First-principles data

We ran r2SCAN+rVV10 on Li2TbYTe4 (Cm, no. 8) and found that its V/N is 28.6 Å³ per atom. We ran r2SCAN+rVV10 on CsTl3F4 (P4/nmm) and found that its V/N is 22.2 Å³ per atom. We ran r²SCAN on Ho5Os4Ge10 (P4/mbm, no. 127) and found that its crystallographic density D_x is 10.61 g/cm3, its energy above the lowest-energy combination of other phases is -6 meV per atom and its total DOS at the Fermi energy is 0.51 per eV per atom. When Li10Mg9Ta4O24 (P1, no. 1) is calculated with r²SCAN, the V/N is 9.5 Å³ per atom. When La4YON4 (201) (C2/m, no. 12) is calculated with r2SCAN+rVV10, the WF is 2.35 eV. When BaLaRhPd (001) (Pmmn, no. 59) is calculated with r2SCAN+rVV10, the WF is 2.21 eV. When ordered Sn0.25Ge0.625Si0.125 (I-4, no. 82) is calculated with HSEsol, the E_f is 0.04 eV/atom. When W2SiS6 (P2, no. 3) is calculated with r2SCAN+rVV10, the magnetic moment is 0.00 μB per atom. When Sc2Te2Se (Imm2, no. 44) is calculated with r2SCAN+rVV10, the magnetic moment is 0.00 μB per atom. We ran r²SCAN on LiZnGa3As4 (P-42m, no. 111) and found that its V/N is 20.9 Å³ per atom. We ran r²SCAN on OsBeSi (Ama2, no. 40) and found that its crystallographic density D_x is 11.12 g/cm3, its energy above the lowest-energy combination of other phases is 13 meV per atom and its cohesion energy is 6.03 eV/atom. We ran r²SCAN on the (001) surface of MnAl7Nb8O31F (Pm) (remark: may be polar) and found that its specific surface energy is 0.86 J/m^2.